DFT results

LiCuAl2Se4 in No. 82 / PET-MAD-S 1.6 (machine-learned potential) (remark: without LO-TO splitting) / highest phonon wavenumber at q = 0 (without LO–TO splitting): 379 cm^-1
hexagonal close-packed Ni / DFT-LDA (remark: without LO-TO splitting) / highest phonon wavenumber at q = 0 (without LO–TO splitting): 340 cm^-1
Al3P2As in No. 31 / r2SCAN meta-GGA (remark: without LO-TO splitting) / highest phonon wavenumber at q = 0 (without LO–TO splitting): 459 cm^-1
Pt4Si3Ge in Pm, -1% uniaxial strain along [001] / PET-MAD-S 1.6 (machine-learned potential) (remark: without LO-TO splitting) / highest phonon wavenumber at q = 0 (without LO–TO splitting): 379 cm^-1
hexagonal Ni3Sn, -0.8% isotropic strain within the (0001) plane / r2SCAN meta-GGA (remark: without LO-TO splitting) / highest phonon wavenumber at q = 0 (without LO–TO splitting): 273 cm^-1
Lu2BiSbO6 in No. 146, +1% (0001) biaxial strain, out-of-plane dimension fixed / DFT (PBEsol) (remark: without LO-TO splitting) / highest phonon wavenumber at q = 0 (without LO–TO splitting): 643 cm^-1
Pd3In in No. 221, uniaxial [110] strain of +1.6% / WC (remark: without LO-TO splitting) / highest phonon wavenumber at q = 0 (without LO–TO splitting): 208 cm^-1
Tl4H3F in No. 139 / r2SCAN meta-GGA (remark: without LO-TO splitting) / highest phonon wavenumber at q = 0 (without LO–TO splitting): 432 cm^-1